Formula & Symmetry & Method & Remark & Result \\
\hline
Ti$_{4}$C$_{3}$N & R$\bar{3}$m & r2SCAN & - & intermediate principal plasma energy normalized to the largest 1; planar-surface α$_{s}$ 52 %; light transmittance τ$_{v}$ of a layer of thickness 10 nm under daylight illumination 30 %; −ε′/ε″ (800 nm) 0.00; optical reflectivity at a wavelength of 800 nm 35 %; reflectance difference between polarizations at 800 nm 4 points \\
Ta$_{2}$Hf$_{2}$C$_{3}$ & C2/m & r2SCAN & - & intermediate principal plasma energy normalized to the largest 0.77; planar-surface α$_{s}$ 49 %; light transmittance τ$_{v}$ of a layer of thickness 10 nm under daylight illumination 29 %; −ε′/ε″ (633 nm) 0.00; optical reflectivity at a wavelength of 633 nm 48 %; reflectance difference between polarizations at 633 nm 5 points \\
γ-Nb$_{4}$N$_{3}$ & I4/mmm & r2SCAN & - & intermediate principal plasma energy normalized to the largest 1; planar-surface α$_{s}$ 37 %; light transmittance τ$_{v}$ of a layer of thickness 10 nm under daylight illumination 16 %; −ε′/ε″ (633 nm) 0.21; optical reflectivity at a wavelength of 633 nm 64 %; reflectance difference between polarizations at 633 nm 3 points \\
Sn$_{2}$CdAs$_{2}$ & I4$_{1}$/amd & r²SCAN+rVV10 & - & intermediate principal plasma energy normalized to the largest 1; planar-surface α$_{s}$ 64 %; light transmittance τ$_{v}$ of a layer of thickness 10 nm under daylight illumination 44 %; −ε′/ε″ (633 nm) 0.00; optical reflectivity at a wavelength of 633 nm 34 %; reflectance difference between polarizations at 633 nm 2 points \\
Y4Ni2InSi4 & C2/m & r2SCAN & - & intermediate principal plasma energy normalized to the largest 0.87; planar-surface α$_{s}$ 49 %; −ε′/ε″ (1064 nm) 0.00; optical reflectivity at a wavelength of 1064 nm 54 %; reflectance difference between polarizations at 1064 nm 6 points \\
Al$_{3}$Fe$_{8}$ & R$\bar{3}$m & r2SCAN & - & intermediate principal plasma energy normalized to the largest 1; planar-surface α$_{s}$ 38 %; light transmittance τ$_{v}$ of a layer of thickness 10 nm under daylight illumination 27 %; −ε′/ε″ (633 nm) 0.15; optical reflectivity at a wavelength of 633 nm 56 %; reflectance difference between polarizations at 633 nm 1 points \\
Sc$_{4}$SbTe$_{3}$ & P6$_{3}$/mmc & r2SCAN & - & intermediate principal plasma energy normalized to the largest 1; planar-surface α$_{s}$ 60 %; light transmittance τ$_{v}$ of a layer of thickness 10 nm under daylight illumination 55 %; −ε′/ε″ (633 nm) 0.00; optical reflectivity at a wavelength of 633 nm 34 %; reflectance difference between polarizations at 633 nm 1 points \\
Ga$_{5}$Ge & Cmmm & r2SCAN & - & intermediate principal plasma energy normalized to the largest 0.99; planar-surface α$_{s}$ 9 %; light transmittance τ$_{v}$ of a layer of thickness 200 nm under daylight illumination 0.00 %; −ε′/ε″ (555 nm) 2.56; optical reflectivity at a wavelength of 555 nm 90 %; reflectance difference between polarizations at 555 nm 1 points \\
TcTa$_{8}$ & I4/mmm & r²SCAN+rVV10 & - & intermediate principal plasma energy normalized to the largest 0.70; planar-surface α$_{s}$ 35 %; light transmittance τ$_{v}$ of a layer of thickness 10 nm under daylight illumination 25 %; −ε′/ε″ (1550 nm) 2.11; optical reflectivity at a wavelength of 1550 nm 92 %; reflectance difference between polarizations at 1550 nm 3 points \\
hexagonal InSc$_{3}$ & - & r2SCAN & - & intermediate principal plasma energy normalized to the largest 0.90; planar-surface α$_{s}$ 47 %; light transmittance τ$_{v}$ of a layer of thickness 200 nm under daylight illumination 0.00 %; −ε′/ε″ (555 nm) 0.13; optical reflectivity at a wavelength of 555 nm 49 %; reflectance difference between polarizations at 555 nm 3 points \\
Hf2Sn & Pnma & r²SCAN+rVV10 & - & intermediate principal plasma energy normalized to the largest 0.84; planar-surface α$_{s}$ 45 %; light transmittance τ$_{v}$ of a layer of thickness 10 nm under daylight illumination 21 %; −ε′/ε″ (633 nm) 0.00; optical reflectivity at a wavelength of 633 nm 53 %; reflectance difference between polarizations at 633 nm 7 points \\
Zn$_{4}$Ca$_{3}$Ge$_{4}$ & Immm & r2SCAN & - & intermediate principal plasma energy normalized to the largest 0.60; planar-surface α$_{s}$ 48 %; light transmittance τ$_{v}$ of a layer of thickness 10 nm under daylight illumination 14 %; −ε′/ε″ (633 nm) 0.00; optical reflectivity at a wavelength of 633 nm 53 %; reflectance difference between polarizations at 633 nm 13 points \\
Pt5Ag7 & P-3m1 & r²SCAN+D4 & - & intermediate principal plasma energy normalized to the largest 1; planar-surface α$_{s}$ 29 % \\
AlCuZr$_{4}$ & I422 & r2SCAN & - & intermediate principal plasma energy normalized to the largest 0.88; planar-surface α$_{s}$ 36 %; light transmittance τ$_{v}$ of a layer of thickness 10 nm under daylight illumination 20 %; −ε′/ε″ (633 nm) 0.22; optical reflectivity at a wavelength of 633 nm 60 %; reflectance difference between polarizations at 633 nm 5 points \\
GaPd$_{4}$La$_{2}$Ge$_{3}$ & P$\bar{4}$m2 & r2SCAN & - & intermediate principal plasma energy normalized to the largest 1; planar-surface α$_{s}$ 39 %; light transmittance τ$_{v}$ of a layer of thickness 10 nm under daylight illumination 38 %; −ε′/ε″ (800 nm) 0.69; optical reflectivity at a wavelength of 800 nm 66 %; reflectance difference between polarizations at 800 nm 10 points \\
Al$_{3}$Ni$_{3}$Er$_{5}$Ge$_{4}$ & Pmmn & r2SCAN & - & intermediate principal plasma energy normalized to the largest 0.70; planar-surface α$_{s}$ 48 %; light transmittance τ$_{v}$ of a layer of thickness 10 nm under daylight illumination 24 %; −ε′/ε″ (633 nm) 0.00; optical reflectivity at a wavelength of 633 nm 53 %; reflectance difference between polarizations at 633 nm 4 points \\
Bi$_{3}$Sc$_{4}$Te & Cmmm & r2SCAN & - & intermediate principal plasma energy normalized to the largest 1; planar-surface α$_{s}$ 58 %; light transmittance τ$_{v}$ of a layer of thickness 10 nm under daylight illumination 30 %; −ε′/ε″ (633 nm) 0.00; optical reflectivity at a wavelength of 633 nm 42 %; reflectance difference between polarizations at 633 nm 1 points \\
Ga$_{2}$Zr$_{4}$S & C2/m & r2SCAN & - & intermediate principal plasma energy normalized to the largest 0.99; planar-surface α$_{s}$ 47 %; light transmittance τ$_{v}$ of a layer of thickness 200 nm under daylight illumination 0.00 %; −ε′/ε″ (555 nm) 0.00; optical reflectivity at a wavelength of 555 nm 50 %; reflectance difference between polarizations at 555 nm 7 points \\
Ni$_{2}$Fe$_{3}$ & P4/mmm & r²SCAN+rVV10 & - & intermediate principal plasma energy normalized to the largest 1; planar-surface α$_{s}$ 35 %; light transmittance τ$_{v}$ of a layer of thickness 10 nm under daylight illumination 18 %; −ε′/ε″ (633 nm) 0.10; optical reflectivity at a wavelength of 633 nm 61 %; reflectance difference between polarizations at 633 nm 8 points \\
Mo12NiSi3 & Pmmm & r²SCAN+rVV10 & - & intermediate principal plasma energy normalized to the largest 0.99; planar-surface α$_{s}$ 35 %; light transmittance τ$_{v}$ of a layer of thickness 10 nm under daylight illumination 12 %; −ε′/ε″ (633 nm) 0.00; optical reflectivity at a wavelength of 633 nm 62 %; reflectance difference between polarizations at 633 nm 2 points \\
SnTi$_{3}$N & Pm$\bar{3}$m & r2SCAN & - & intermediate principal plasma energy normalized to the largest 1; planar-surface α$_{s}$ 47 %; light transmittance τ$_{v}$ of a layer of thickness 200 nm under daylight illumination 0.00 %; −ε′/ε″ (555 nm) 0.19; optical reflectivity at a wavelength of 555 nm 58 %; reflectance difference between polarizations at 555 nm 0 points \\
Hf$_{2}$CS MAX phase & P6$_{3}$/mmc & r2SCAN & - & intermediate principal plasma energy normalized to the largest 1; planar-surface α$_{s}$ 46 %; light transmittance τ$_{v}$ of a layer of thickness 10 nm under daylight illumination 40 %; −ε′/ε″ (633 nm) 0.32; optical reflectivity at a wavelength of 633 nm 55 %; reflectance difference between polarizations at 633 nm 24 points \\
Ti$_{4}$GeN$_{3}$ & P6$_{3}$/mmc & r2SCAN & - & intermediate principal plasma energy normalized to the largest 1; planar-surface α$_{s}$ 35 %; light transmittance τ$_{v}$ of a layer of thickness 10 nm under daylight illumination 23 %; −ε′/ε″ (633 nm) 0.573; optical reflectivity at a wavelength of 633 nm 70 %; reflectance difference between polarizations at 633 nm 8 points \\
Os$_{4}$Sc$_{11}$ & Fm$\bar{3}$m & r2SCAN & - & intermediate principal plasma energy normalized to the largest 1; planar-surface α$_{s}$ 50 %; light transmittance τ$_{v}$ of a layer of thickness 200 nm under daylight illumination 0.00 %; −ε′/ε″ (555 nm) 0.00; optical reflectivity at a wavelength of 555 nm 48 %; reflectance difference between polarizations at 555 nm 0 points \\
Sc5Pd4Si6 & Immm & r²SCAN+rVV10 & - & intermediate principal plasma energy normalized to the largest 0.67; planar-surface α$_{s}$ 50 %; light transmittance τ$_{v}$ of a layer of thickness 10 nm under daylight illumination 22 %; −ε′/ε″ (633 nm) 0.00; optical reflectivity at a wavelength of 633 nm 50 %; reflectance difference between polarizations at 633 nm 4 points \\
Sc5O & C2/c & r2SCAN & - & intermediate principal plasma energy normalized to the largest 0.80; planar-surface α$_{s}$ 48 %; light transmittance τ$_{v}$ of a layer of thickness 200 nm under daylight illumination 0.00 %; −ε′/ε″ (555 nm) 0.05; optical reflectivity at a wavelength of 555 nm 49 %; reflectance difference between polarizations at 555 nm 4 points \\
D019 Ti3In & P63/mmc & r2SCAN & - & intermediate principal plasma energy normalized to the largest 0.67; planar-surface α$_{s}$ 42 %; light transmittance τ$_{v}$ of a layer of thickness 10 nm under daylight illumination 24 %; −ε′/ε″ (633 nm) 0.01; optical reflectivity at a wavelength of 633 nm 54 %; reflectance difference between polarizations at 633 nm 2 points \\
HgCu$_{2}$GeTe$_{4}$ & I$\bar{4}$ & r2SCAN & only rough, in a semimetal & intermediate principal plasma energy normalized to the largest 0.99 \\
Y2AsTe & R-3m & r2SCAN & - & intermediate principal plasma energy normalized to the largest 1; planar-surface α$_{s}$ 62 %; light transmittance τ$_{v}$ of a layer of thickness 10 nm under daylight illumination 60 %; −ε′/ε″ (800 nm) 0.00; optical reflectivity at a wavelength of 800 nm 28 %; reflectance difference between polarizations at 800 nm 21 points \\
PdMg$_{4}$Sr & Pmma & r2SCAN & - & intermediate principal plasma energy normalized to the largest 0.95; planar-surface α$_{s}$ 25 %; light transmittance τ$_{v}$ of a layer of thickness 10 nm under daylight illumination 33 %; −ε′/ε″ (300 nm) 0.98; optical reflectivity at a wavelength of 300 nm 55 %; reflectance difference between polarizations at 300 nm 9 points \\
Hf2Ti2N3 & C2/m & r2SCAN & - & intermediate principal plasma energy normalized to the largest 0.90; planar-surface α$_{s}$ 44 %; light transmittance τ$_{v}$ of a layer of thickness 200 nm under daylight illumination 0.00 %; −ε′/ε″ (555 nm) 0.00; optical reflectivity at a wavelength of 555 nm 50 %; reflectance difference between polarizations at 555 nm 4 points \\
Fe$_{4}$Zr$_{3}$Si$_{4}$ & Immm & r2SCAN & - & intermediate principal plasma energy normalized to the largest 0.82; planar-surface α$_{s}$ 47 %; light transmittance τ$_{v}$ of a layer of thickness 10 nm under daylight illumination 24 %; −ε′/ε″ (633 nm) 0.00; optical reflectivity at a wavelength of 633 nm 52 %; reflectance difference between polarizations at 633 nm 1 points \\